Crystal & Space group & Case & Method & Remark & Result \\
\hline
zinc-blende GaAs & F-43m & Te on As's site next to a vacancy of As, net spin 1 μB at charge +1 and 0 μB at charge 0 & HISS & one charge is never the lowest (negative U); such values missed their lab check & vertical PL energy, conduction band electron captured by the defect at q = +1 0.46 eV; vertical optical transition energy for hole ionization at q = +1 1.26 eV \\
InGaZnO₄ quenched into the amorphous state at 3 K ps⁻¹ & - & Ga atom (with a share of the trapped electrons; neighbours O at 1.84, 1.96 and 1.97 Å; nearest metal Zn at 2.44 Å; 1.64 Å from the defect) at an O vacancy holding one H (charge -1; as H on metal; the missing O was bonded to 2 Ga and 2 Zn; nearest metals Ga at 1.6 Å, Zn at 1.7 Å, Zn at 2.0 Å, Ga at 2.5 Å and Zn at 3.4 Å) & HSE06 on r2SCAN geometries & such values missed their lab check; a learned potential made the glass; it may ionize in a larger cell; metals trap two of the electrons, and in HSE06 such forms are almost never as stable as charge +1; the sign means little, as η is near 1 & ⁷¹Ga quadrupolar coupling constant C_Q 21.0 MHz; asymmetry parameter of the nuclear quadrupole interaction 0.91 \\
(0001) face of β-Si₃N₄ bearing 6.0 NH₂ and 6.0 NH per 100 Å² & - & reaction N-SiHCl2* + N → N-SiCl2* + NH (hydrogen abstraction by a radical; following N-H* + SiHCl3 → N-SiHCl2* + HCl; the grafted Si is bonded to one NH of the surface), 1.50 nm² cell & r2SCAN+rVV10 & not checked against measurements & net energy change from isolated reactants to isolated products 0.31 eV; reaction energy ΔE_r before product desorption, referenced to the separated reactants 0.09 eV; volatile by-product desorption energy 0.22 eV \\
β-Ga₂O₃ & - & mercury at the gallium position, charge +1, spin 1, on the Ga site with 6 O at a mean 2.00 Å, about Cs symmetry, nucleus: Hg with 6 O at 2.09 to 2.20 Å, part of the defect and with the most spin & HSE06 & - & atomic spin population (Voronoi partitioning) 0.410 electrons; s-orbital spin population in the atom's PAW sphere -0.049 electrons; integrated p spin density inside the atomic PAW sphere -0.040 electrons; integrated d spin density inside the atomic PAW sphere 0.469 electrons \\
Ga on Si's site near the interface of amorphous SiO2 on amorphous InGaZnO4 & - & 5.7 Å into the amorphous SiO2 from interface 1, at a site bonded to 4 O & TASK & one site in one model; shallow levels aren't counted & charge state stable throughout the band gap of amorphous InGaZnO₄ -1 e \\
hexagonal GaN & - & calcium–germanium defect pair (Ca_Ga–Ge_Ga), charge 0, atom: Ge with 4 N at 1.83 to 1.91 Å, part of the defect & PBEsol ΔSCF on r2SCAN geometries & such values missed their lab check & Ge 2p core-level binding energy shift relative to substitutional Ge on the Ga site in charge state +1 -0.53 eV \\
monoclinic HfO₂ & - & zirconium–nitrogen defect pair (Zr_Hf–Nᵢ), charge +2, spin 1/2, about C1 symmetry, nucleus: Hf with 7 O at 2.03 to 2.26 Å and 1 N at 2.93 Å, 2.93 Å from the atom with the most spin & r2SCAN on HSE06 geometries & - & atomic spin population (Voronoi partitioning) 0.008 electrons \\
VSi2 & P6222 & cleavage on the (0001) plane, C40 structure & r2SCAN & this method missed its lab check; r2SCAN probably overstates the clean faces' magnetism; leaves out plastic flow and lattice trapping & mode I Griffith fracture toughness 1.30 MPa m^0.5 \\
ordered In₀.₂₅Al₀.₇₅P & P4̄3m & zirconium at the aluminum position, an ordered alloy & DD-RSH-CAM & a further charge may be stable; this method missed its lab check & maximum stable charge state 1 e; lowest charge state that is stable 0.00 e \\
Pt & Fm-3m & free-standing 0.68 nm thick (111) film, 3 atomic layers, with 7.5 F atoms/nm² adsorbed in an ordered layer on the top face, 300 K, current along [10-1] & PBEsol & not checked against measurements & ballistic conductance per width G/W at -0.2 eV relative to the Fermi level 13.4 G₀/nm; ballistic conductance per width G/W at -0.1 eV relative to the Fermi level 13.4 G₀/nm; ballistic conductance per width G/W at +0.1 eV relative to the Fermi level 12.4 G₀/nm; ballistic conductance per width G/W at +0.2 eV relative to the Fermi level 11.5 G₀/nm \\
oxygen vacancy with an added hydrogen atom near the interface of Al₂O₃ deposited on GaN(0001) & - & 1.1 Å into the amorphous Al2O3 from interface 1, the Ga face, (0001), of GaN against Al2O3 & r2SCAN & one site in one model; not checked against measurements & binding energy E_b referenced to an isolated H atom, positive for a bound state, with the defect charge unchanged at 0 2.20 eV \\
GaEt3 adsorbed on bare rutile TiO2(110) & - & coverage 0.87 per nm², intact & r2SCAN+rVV10 & not checked against measurements; depends on the slab's thickness; at best metastable, as a reacted form is lower in r2SCAN+rVV10 & binding energy to the surface (negative if bound) -1.37 eV \\